{"formula": "ordered In₀.₇₅Al₀.₂₅Sb₀.₇₅As₀.₂₅", "sg": "R3m, No. 160", "xc": "DFT (PBE)", "formation energy [eV/atom]": -0.2}